First-principles data

Task: estimate the r2SCAN meta-GGA result for Sr2Ag2In (C2/c).
Answer: calculated band gap 0.00 eV

Q: What does HSE06 hybrid DFT give for hexagonal Ge6SiO8 (P63mc, #186)?
A: The calculated band gap is 3.68 eV.

Task: estimate the HSE06 hybrid DFT result for MnBe8Sn3Si4P16 (I-4).
Answer: calculated band gap 0.00 eV

Task: estimate the DD-r2SCANH with spin-orbit coupling result for AgGa5S8 (P-42m).
Answer: calculated band gap 2.80 eV

Task: estimate the G0W0 with spin-orbit coupling result for calcite-type GaBO3.
Answer: calculated band gap 7.27 eV

Task: estimate the r2SCAN meta-GGA result for CuHf6N4 (Cmcm).
Answer: calculated band gap 0.00 eV

Q: What does r2SCAN meta-GGA give for orthorhombic TiV2C3 (Immm, #71)?
A: The calculated band gap is 0.00 eV.

Q: What does GW (G0W0@r2SCAN) give for Na2Zn(PO4)(OH) (P21/c) (start: r²SCAN)?
A: The calculated band gap is 7.25 eV.